Simulation summary

- Zr3In(1 0 0) surface (Pm-3m, No. 221), 2 Zr termination above ZrIn: DFT-r2SCAN work function 3.92 eV
- PtHg4(2 1 1) surface (Im-3m, No. 229), PtHg2 termination above 2 Hg: DFT-r2SCAN work function 4.49 eV
- In4As3Te (I-42m), (001) surface, ending in AsTe over 2 In: r²SCAN+rVV10 work function 4.48 eV
- Ba8IrPt2Au(0 0 1) surface (Cmmm, No. 65), Pt termination above 2 Ba: DFT-r2SCAN work function 2.37 eV
- Ba4Nb14O23(0 1 0) surface (Cmmm, No. 65), Nb4O5 termination above Nb4O5: DFT-r2SCAN work function 3.28 eV
- La3AgZn2(1 0 0) surface (P4/mmm, No. 123), 3 La termination above AgZn2: DFT-r2SCAN work function 2.96 eV
- RhBe (Pm-3m), (111) surface, ending in Be over Rh: DFT-r2SCAN work function 4.81 eV
- BaIrP (P213), (111) surface, ending in half a plane of Ba over P: DFT-r2SCAN work function 2.90 eV